First-principles data

Formula & Space group & Case & Theory & Theoretical band gap [eV] & measured \\
\hline
B3 MgSe & - & ε_biax = +0.75% in the (111) plane & GW (G₀W₀@HSE06) & 4.5 & unstrained MgSe (zinc blende, F-43m): band gap = 4.05 eV (300 K) \\
RbCrS2 & R3m & - & HSE06 hybrid DFT & 2.5 & - \\
beta-cristobalite SiO2 & I-42d, no. 122 & +2% strain applied along the [100] axis & PBEsol+D3 & 5.8 & unstrained SiO2 (amorphous, fused silica): band gap = 9.0 eV (298 K) \\
MgSc3O & Pm-3m & +1.5% shear strain between [110] and [001] & DFT (PBEsol) & 0.0 & - \\
SrGa3Al & I4mm & - & HISS & 0.0 & - \\
CuHgAs & P63mc & - & LAK & 0.0 & - \\
In5N2P2As & R3m, no. 160 & +2.4% biaxial strain in (0001), no Poisson relaxation & HSE06 hybrid DFT & 0.0 & - \\
ilmenite-type ZnTiO3 & - & - & HSE06 hybrid DFT & 4.8 & band gap = 3.1 eV \\
Cr2Ir & Cmcm, no. 63 & +1.12% shear deformation between [100] and [010] & r2SCAN meta-GGA & 0.0 & - \\
YCrF6 & R-3, no. 148 & - & DFT (PBEsol) & 2.1 & - \\
Y2Ag & I4/mcm & - & HSE06 hybrid DFT & 0.0 & - \\
Au2Ag5 & C2/m, no. 12 & - & HSE06 hybrid DFT & 0.0 & - \\